Simulation summary

Formula	System	Method	Remark	Result
bare Mo(110) surface	reaction Mo(CO)6 → Mo(CO)5* + CO* at a full inhibitor layer of hexanethiol (bound by HexSH → C6H13* + S* + ½ H2; 2.6 per nm²), in-plane cell area 1.54 nm²	r2SCAN+rVV10	other bonds change too; the inhibitors move aside, over an unknown barrier	transition-state Mo-C distance of the reacting pairs, shorter of the two 1.95 Å; d_long(Mo-C) of the reacting pairs at the TS 2.69 Å; reacting Mo–Mo distance in the transition state 2.86 Å
bare W(110) surface	reaction Mo(MeCp)(CO)2(NO) → Mo(MeCp)(CO)(NO)* + CO* (Mo(MeCp)(CO)2(NO) = dicarbonyl(methylcyclopentadienyl)(nitrosyl)molybdenum) at a full inhibitor layer of acetic acid (bound by AcOH → C2H3O2* + ½ H2; 7.4 per nm²), in-plane cell area 1.48 nm²	r2SCAN+rVV10	the inhibitors move aside, over an unknown barrier	reacting Mo-C distance at the transition state 3.03 Å; reacting C-W distance at the transition state 6.79 Å
TiN(100) (clean surface)	reaction MoCp2H2 → MoH2(C5H5)* + C5H5* (MoCp2H2 = bis(cyclopentadienyl)dihydridomolybdenum) at a full inhibitor layer of bis(dimethylamino)dimethylsilane (bound by SiMe2(NMe2)2 → SiC4H12N* + C2H6N*; 1.1 per nm²), in-plane cell area 1.78 nm²	r2SCAN+rVV10	-	minimum reacting Mo-C separation at the transition state among 5 3.14 Å; longest reacting Mo–C distance at the TS (of 5) 4.61 Å; reacting Mo-N distance at the transition state 3.33 Å; reacting C-Ti distance at the transition state 3.88 Å